Calculated properties

At the HSE level, SnPd2Cu (Fm-3m) shows a lowest optical phonon frequency at Γ (imaginary shown as negative) of 124.3 1/cm.
According to Stillinger-Weber (force field), HgCd2Se3 (Cc) has a lowest optical phonon frequency at Γ (imaginary shown as negative) of 60.35 1/cm.
At the r²SCAN level, CrB-type vanadium monoboride shows a lowest optical phonon frequency at Γ (imaginary shown as negative) of 285.7 1/cm.
At the MACE-MPA-0 (machine-learned potential) level, AgInSe2 (P3m1) shows a lowest optical phonon frequency at Γ (imaginary shown as negative) of 27.85 1/cm.
At the GGA-PBEsol level, NbZrSiC (P6_3mc) shows a lowest optical phonon frequency at Γ (imaginary shown as negative) of 94.47 1/cm, a phonon resistivity ρph perpendicular to c at T = 300 K of 25.74 μΩ cm, a ρc (phonon-limited, 300 K) of 28.54 μΩ cm, a total EPC strength λ of 0.530 and an electronic MFP λe (T = 300 K) of 5.047 nm.
According to BEEF-vdW, ZnRbNaS2 (P3m1) has a lowest optical phonon frequency at Γ (imaginary shown as negative) of 56.53 1/cm.
According to GGA-PBEsol, Sr3Si5 (P-62m) has a lowest optical phonon frequency at Γ (imaginary shown as negative) of 108.4 1/cm, a phonon resistivity ρph perpendicular to c at T = 300 K of 89.39 μΩ cm, a ρc (phonon-limited, 300 K) of 93.20 μΩ cm, a total EPC strength λ of 0.541 and an electronic MFP λe (T = 300 K) of 4.236 nm.
At the r²SCAN level, AlBNP (Pmm2) (under biaxial strain of -1% in the (010) plane) shows a lowest optical phonon frequency at Γ (imaginary shown as negative) of 275.6 1/cm.
According to GGA-PBEsol, WCo (Pmma) (+0.75% biaxial strain in the (001) plane) has a lowest optical phonon frequency at Γ (imaginary shown as negative) of 70.21 1/cm.
At the r²SCAN level, MgZnHg4Se4Te2 (Cm) shows a lowest optical phonon frequency at Γ (imaginary shown as negative) of 20.29 1/cm.
At the r²SCAN level, calcium metastannate (R-3) (under biaxial strain of -1% in the (0001) plane) shows a lowest optical phonon frequency at Γ (imaginary shown as negative) of 158.4 1/cm, a mean electronic dielectric constant ε∞ of 3.554, a direction-averaged n(0) of 1.885 and a refractive index difference ne − no of -0.071.
At the SevenNet-l3i5 (machine-learned potential) level, AgMgSe2O6 (C2/m) (+1.2% uniaxial strain parallel to [100]) shows a lowest optical phonon frequency at Γ (imaginary shown as negative) of 77.34 1/cm.